Task: estimate the r²SCAN+rVV10 result for Al-for-Hf substitution at the (010)-plane 180° ferroelectric domain wall in o-phase (Pca2_1) HfO2 (with the tetragonal pattern kept and the polar layers in register, at +1% biaxial strain across the polar axis, charge -1, defect at (0, 0, 0) of the non-polar parent's cell, one defect per 53 Å² of wall).
Answer: shortest Al bond length at the most stable site at the domain wall 1.89 angstrom, Q_B(Al), lowest-energy site at the wall 2.60 e, minimum Al bond length in the lower-energy domain 1.90 angstrom and AIM charge of Al (Bader partitioning) in the domain of lowest energy 2.60 e